DFT results

* Ta$_4$Nb$_2$C$_5$ (C2/m, #12): r²SCAN heat of formation -0.71 eV atom⁻¹
* Ag$_3$PO$_4$ (P-3m1, #164): r²SCAN net spin moment 0.00 μ_B/atom